Computed values

At the PET-OMAD-S (machine-learned potential) level, η-AuSn4 [Ccce, No. 68] (+0.8% uniaxial strain along [100]) (remark: without LO-TO splitting) shows a maximum zone-center phonon frequency (no LO-TO splitting) of 138 cm⁻¹.